Simulation summary

According to DFT-PBE, a tungsten atom occupying a zirconium lattice site (W_Zr) (next to 10 Si and 4 Zr) in orthorhombic ordered Hf0.25Zr0.75Si2 in C222, #21 (W doping level: 16.7%) has a density of electronic states g(E) within roughly 0.4 eV on either side of the Fermi level of 0.295 states/eV per atom.